At the HSEsol level, In$_{3}$AlGa$_{2}$P$_{3}$As$_{3}$ in #157 shows a theoretical VBM–CBM gap of 0.6 eV.